Simulation summary

With DFT (PBEsol), we obtain for CoCu3 (space group P4/nmm) a Young's modulus (Hill average) of 188.0 GPa, an elastic constant C11 of 304.6 GPa, an elastic constant C12 of 78.20 GPa, an elastic constant C13 of 156.6 GPa, an elastic constant C33 of 225.4 GPa and an elastic constant C44 of 105.2 GPa.

Calculations on Li4FeAs2 (space group Immm, no. 71) with DFT (PBEsol) yield a Young's modulus (Hill average) of 14.36 GPa, a Poisson's ratio (Hill average) of 0.325, a longitudinal speed of sound in a polycrystal of 2.906 km/s, a transverse speed of sound in a polycrystal of 1.478 km/s and an elastic Debye temperature of 175.1 K.

With DFT (PBEsol), we obtain for Ba2OsCoO6 (space group Fm-3m, no. 225) (remark: not the ground state; doubtful) a Young's modulus (Hill average) of 158.1 GPa.

With DFT (PBEsol), we obtain for LuCo2As2 (space group I4/mmm, no. 139) a Young's modulus (Hill average) of 170.4 GPa, an elastic constant C11 of 227.9 GPa, an elastic constant C12 of 83.46 GPa, an elastic constant C13 of 109.1 GPa, an elastic constant C33 of 229.4 GPa and an elastic constant C44 of 69.23 GPa.

Calculations on Ca2CrO3I (space group P4/nmm, no. 129) with rVV10 yield a Young's modulus (Hill average) of 81.16 GPa, an elastic constant C11 of 164.4 GPa, an elastic constant C12 of 51.79 GPa, an elastic constant C13 of 22.56 GPa, an elastic constant C33 of 54.69 GPa and an elastic constant C44 of 17.96 GPa.

With HSE06 hybrid DFT, we obtain for GaAl4P5 (space group I-4m2) (on the lattice of GaAl4As5) (remark: doubtful: the result may have an error that comes from the set-up or the analysis) a Young's modulus (Hill average) of 115.7 GPa, an elastic constant C13 of 38.30 GPa and an elastic constant C33 of 119.7 GPa.

Calculations on Mn2Ga2Se5 (space group P-3m1) with rVV10 (remark: not the ground state) yield a Young's modulus (Hill average) of 48.84 GPa, an elastic constant C11 of 74.23 GPa, an elastic constant C12 of 26.09 GPa, an elastic constant C13 of 18.96 GPa, an elastic constant C33 of 64.31 GPa and an elastic constant C44 of 13.09 GPa.